{"formula": "reactant adduct in the vapor-phase protolysis step ScBrF₂ + HF → ScF₃ + HBr", "case": "spin-zero state", "xc": "ωB97X-D3(BJ)", "separation of the hydrogen and bromine atoms between which the reaction forms a bond [Å]": 2.21, "Mayer bond index of the H-Br bond that the reaction creates": 0.14}
{"formula": "gas-phase protonolysis TS for BBr₃ + CH₃CH(CH₃)OH → BBr₂OCH(CH₃)₂ + HBr", "case": "via the spin-singlet route", "xc": "ωB97X-D3(BJ)", "r_H–Br (forming bond) [Å]": 1.73, "Mayer bond order of the developing hydrogen–bromine bond": 0.52}
{"formula": "gas-phase protonolysis TS for Ta(OH)₂Br₃ + H₂O → Ta(OH)₃Br₂ + HBr", "case": "reaction step 1 of 2 on the singlet potential energy surface", "xc": "ωB97X-D3(BJ)", "separation of the hydrogen and bromine atoms between which the reaction forms a bond [Å]": 2.06, "Mayer bond index of the H-Br bond that the reaction creates": 0.25}